At the transition-state theory on HSE06-D3(BJ)//r2SCAN+rVV10 with a ωB97M-V cluster correction level, the reaction SbH3(g) → SbH2* + H* (dissociative adsorption) at the two atoms of one dimer (bare Ge and bare Ge) on otherwise H-covered Si(001)-2×1 (2.36 nm² cell) (remark: r2SCAN+rVV10 missed its lab check on barriers) shows a log₁₀ of the rate of crossing the barrier from the gas, per free site, in s⁻¹, at p = 1 Torr and T = 400 °C of 2.6, a log₁₀ of the rate of crossing the barrier from the gas, per free site, in s⁻¹, at p = 1 Torr and T = 600 °C of 2.5, a log₁₀ of the rate of crossing the barrier from the gas, per free site, in s⁻¹, at p = 1 Torr and T = 800 °C of 2.5, a log₁₀ of the rate of crossing the barrier from the gas, per free site, in s⁻¹, at p = 1 Torr and T = 1000 °C of 2.5, a lg(k/s⁻¹), adsorbed state → TS, at 400 °C of 6.8 and a lg(k/s⁻¹), adsorbed state → TS, at 600 °C of 8.0. According to transition-state theory on rev-vdW-DF2//r2SCAN+rVV10, the etch step (*O)(*Si)(*SiCl)SiCl + HCl(g) → (*Si)(*SiCl)SiCl2···*OH (HCl adding across the Si-O back bond; O inserted in one of its back bonds) on dimerized Si(100)-(2×1) with one terminal Si-Cl bond per dimer atom (simulation box with 1.18 nm² in-plane area) (remark: r2SCAN+rVV10 missed its lab check on barriers) has a base-10 logarithm of the reaction rate in s⁻¹ per unoccupied site, starting from the gaseous reactant at 1 Torr and 25 °C of -15.5, a base-10 logarithm of the reaction rate in s⁻¹ per unoccupied site, starting from the gaseous reactant at 1 Torr and 250 °C of -7.8, a base-10 logarithm of the reaction rate in s⁻¹ per unoccupied site, starting from the gaseous reactant at 1 Torr and 600 °C of -3.6 and a log₁₀[k(25 °C)/s⁻¹] for reaction from the adsorbed complex of -9.1. According to transition-state theory on ωB97M-V//r2SCAN+rVV10, the etch step (*Ge)3GeCl + HCl(g) → (*Ge)2GeCl2 + *GeH (HCl breaking the Ge-Ge back bond) on Ge(111), with one Cl on each top Ge atom (1.25 nm² cell) (remark: r2SCAN+rVV10 missed its lab check on barriers) has a log10 of the rate per vacant site in s⁻¹ for barrier crossing from the gas phase, 1 Torr and 25 °C of -42.3, a log10 of the rate per vacant site in s⁻¹ for barrier crossing from the gas phase, 1 Torr and 250 °C of -23.1, a log10 of the rate per vacant site in s⁻¹ for barrier crossing from the gas phase, 1 Torr and 600 °C of -12.7 and a log10 of the rate coefficient in s⁻¹ for crossing the activation barrier from the adsorbed state, 25 °C of -35.9. At the transition-state theory on ωB97M-V//r2SCAN+rVV10 level, the reaction O-AlMe(OiPr)* + H2O → O-Al(OH)(OiPr)* + CH4 (co-reactant's ligand exchange; following O-H* + AlMe2(OiPr) → O-AlMe(OiPr)* + CH4; the grafted Al is bonded to one O and one OH of the surface) on α-cristobalite SiO2(101) with 4.9 single silanols per nm² (1.63 nm² cell) (remark: r2SCAN+rVV10 missed its lab check on barriers; a lower path may exist) shows a log₁₀ of the rate of crossing the barrier from the gas, per free site, in s⁻¹, at p = 1 Torr and T = 100 °C of -4.2, a log₁₀ of the rate of crossing the barrier from the gas, per free site, in s⁻¹, at p = 1 Torr and T = 200 °C of -2.9, a log₁₀ of the rate of crossing the barrier from the gas, per free site, in s⁻¹, at p = 1 Torr and T = 300 °C of -2.1, a log₁₀ of the rate of crossing the barrier from the gas, per free site, in s⁻¹, at p = 1 Torr and T = 400 °C of -1.4, a lg(k/s⁻¹), adsorbed state → TS, at 100 °C of -3.1 and a lg(k/s⁻¹), adsorbed state → TS, at 200 °C of 0.4. At the transition-state theory on r2SCAN+rVV10 level, the etch step (*N)2(*NH)SiF + MeOH(g) → (*N)2SiF(OCH3)···*NH2 (MeOH adding across the Si-N back bond (to *NH)) on β-Si3N4 (0001) slab with 6.0 surface NH2 and 6.0 surface NH per square nanometer (periodic surface cell, 1.50 nm² in area) (remark: this method missed its lab check on barriers) shows a log10 of the rate per vacant site in s⁻¹ for barrier crossing from the gas phase, 1 Torr and 25 °C of -21.4, a log10 of the rate per vacant site in s⁻¹ for barrier crossing from the gas phase, 1 Torr and 250 °C of -11.8, a log10 of the rate per vacant site in s⁻¹ for barrier crossing from the gas phase, 1 Torr and 600 °C of -6.5, a log10 of the rate coefficient in s⁻¹ for crossing the activation barrier from the adsorbed state, 25 °C of -18.2, a log10 of the rate coefficient in s⁻¹ for crossing the activation barrier from the adsorbed state, 250 °C of -5.4 and a log10 of the rate coefficient in s⁻¹ for crossing the activation barrier from the adsorbed state, 600 °C of 1.4. According to transition-state theory on rev-vdW-DF2//r2SCAN+rVV10, the reaction N-AlMe(OiPr)* + H → N-AlMe* + iPrOH (ligand's removal by a hydrogen atom; following N-H* + AlMe2(OiPr) → N-AlMe(OiPr)* + CH4; the grafted Al is bonded to one N and one NH2 of the surface) on AlN (10-10) surface, NH2:Al = 1:1 and H:N = 1:1 in the top layer, NH2 on Al and H on N (slab model with a 0.93 nm² lateral cell) (remark: not checked against measurements; the products lie above the transition state) has a log₁₀ of the rate of crossing the barrier from the gas, per free site, in s⁻¹, at p = 1 Torr and T = 100 °C of 1.4, a log₁₀ of the rate of crossing the barrier from the gas, per free site, in s⁻¹, at p = 1 Torr and T = 200 °C of 2.1, a log₁₀ of the rate of crossing the barrier from the gas, per free site, in s⁻¹, at p = 1 Torr and T = 300 °C of 2.5, a log₁₀ of the rate of crossing the barrier from the gas, per free site, in s⁻¹, at p = 1 Torr and T = 400 °C of 2.8, a lg(k/s⁻¹), adsorbed state → TS, at 100 °C of 5.5 and a lg(k/s⁻¹), adsorbed state → TS, at 200 °C of 7.1.